Simulation summary

| Compound | Theory | Shortest adsorbate-to-substrate C–Ru bond distance [angstrom] | Length of the longest C-C bond within the adsorbed species [angstrom] |
|---|---|---|---|
| Ru(101̄1) slab with adsorbed cyclo[C(C(CH)(CH₃))CHCHC(CH₃)CHCH] | rev-vdW-DF2 | 2.05 | 1.52 |